When migration of the O atom deeper into IrSi at its Si-terminated (011) surface (axes b < a < c, 1.3 O atoms/nm², from its most stable site up to 2.15 Å deep to that 2.15 to 4.3 Å deep) is calculated with r2SCAN+rVV10 + harmonic transition-state theory on rescaled rev-vdW-DF2 geometries and vibrations (remark: not checked against measurements), the log₁₀ rate constant (s⁻¹) at 200 °C is 3.5, the log₁₀ rate constant (s⁻¹) at 300 °C is 5.2 and the log₁₀ rate constant (s⁻¹) at 400 °C is 6.3.

When PbPdCa in Pnma (r2SCAN-relaxed structure, b < a < c) is calculated with r2SCAN + spin-orbit coupling, the ρ₀λ product along a (constant mean free path approximation) is 27.2 ×10⁻¹⁶ Ω m², the product of bulk resistivity and electron mean free path for current along b, with constant mean free path is 18.9 ×10⁻¹⁶ Ω m², the (ρ₀λ)_c, constant mean free path is 21.9 ×10⁻¹⁶ Ω m² and the resistivity scaling figure of merit ρλ (constant-λ approximation, from orientation-averaged σ) is 22.1 ×10⁻¹⁶ Ω m².

We ran HSE06 on r2SCAN+rVV10 geometries on the tetragonal (P42/nmc) phase of Hf<sub>0.5</sub>Zr<sub>0.5</sub>O<sub>2</sub> doped with Gd on 6.25% of cation sites, with 1.56% of the O sites vacant for charge compensation (coherent with the (001) plane of the polar phase at 0% biaxial strain, in its own most stable orientation, one SQS supercell (Hf<sub>15</sub>Zr<sub>15</sub>Gd<sub>2</sub>O<sub>63</sub>)) (remark: the same calculation in r2SCAN+rVV10 missed its lab check) and found that its energy difference from the polar Pca2_1 film, E − E<sub>film</sub>(Pca2_1) is 26.4 meV per formula unit.

When Mg replacing Ru at the I<sub>1</sub> fault, (0001) plane, in Ru in P6<sub>3</sub>/mmc is calculated with r2SCAN (remark: this method missed its lab check; the reference site may not be converged), the change in fault energy per 1% of sites, estimated for a dilute random solid solution is -17.2 mJ/m².